F-43m BAs(110) on F-43m CdTe(110) was studied in r2SCAN+rVV10, where its ideal work of separation equals 0.595 J/m^2, its minimum distance across the interface d_min equals 2.40 Å and its interfacial dipole energy equals 0.775 eV.

Within r2SCAN+rVV10, Fm-3m Pt(110) on I4mm BaSrTi2O6(100) [perovskite (110)], fit 2 (remark: this method failed a lab check: work of separation) is found to have an ideal work of separation of 1.54 J/m^2.

Within r2SCAN+rVV10, C2/m TaTe2(20-1) on P63/mmc V2AlC(0001) is found to have an ideal work of separation of 2.07 J/m^2, a minimum distance across the interface d_min of 2.58 Å and an interfacial contact potential of -0.0142 eV.

Within r2SCAN+rVV10, C2/m BaBiO3(111) with a P-4m2 InGaSb2(112) [zincblende (110)] overlayer is found to have an ideal work of separation of 1.37 J/m^2, a minimum distance across the interface d_min of 1.84 Å and an interfacial dipole energy of 0.236 eV.

Within r2SCAN+rVV10, Fm-3m Yb(111) with a Fm-3m Ag(111) overlayer is found to have an ideal work of separation of 2.06 J/m^2 and a minimum distance across the interface d_min of 2.82 Å.

P63/mmc K3As(0001) with an I4/mmm Bi2O2Se(112) overlayer, fit 2 was studied in r2SCAN+rVV10, where its ideal work of separation equals 0.951 J/m^2, its minimum distance across the interface d_min equals 2.49 Å and its interfacial dipole energy equals 2.14 eV.

Fm-3m RbF(100) with a Fm-3m Ag(100) overlayer, fit 2 was studied in r2SCAN+rVV10 (remark: this method failed a lab check: work of separation), where its ideal work of separation equals 0.302 J/m^2.

Within r2SCAN+rVV10, P63/mcm Ta5N6(10-10) with a P6/mmm YSi2(10-11) overlayer is found to have an ideal work of separation of 2.85 J/m^2, a minimum distance across the interface d_min of 2.45 Å and an interfacial contact potential of 0.0965 eV.

Fd-3m Ge(111) with an I4/mmm OsAl2(110) overlayer was studied in r2SCAN+rVV10, where its ideal work of separation equals 2.43 J/m^2, its minimum distance across the interface d_min equals 2.47 Å and its interfacial dipole energy equals -0.273 eV.

Fm-3m HfO2(111) with a Pm-3m LaMg(111) overlayer was studied in r2SCAN+rVV10 (remark: this method failed a lab check: work of separation), where its ideal work of separation equals 1.28 J/m^2.

2L-ZrNI was studied in r2SCAN+rVV10, where its W_sep equals 0.246 J/m^2, its interfacial shear stiffness equals 14.1 GPa/nm and its vdW gap between facing atomic planes equals 3.17 Å.

Within r2SCAN+rVV10, R-3m NaInS2(10-14) with a F-43m ZnSe(110) overlayer is found to have an ideal work of separation of 0.455 J/m^2, a minimum distance across the interface d_min of 2.43 Å and an interfacial dipole energy of 1.24 eV.